Crystal & Case & Theory & Remark & Segregation energy from a substitutional site in bulk Mo (negative if bound) (most stable site) [eV] \\
\hline
Ru at the Σ3 (111)[1-10] symmetric tilt grain boundary in bcc Mo & one solute atom per 0.69 nm² & RPBE & the same calculation in r2SCAN missed its lab check & -1.08 \\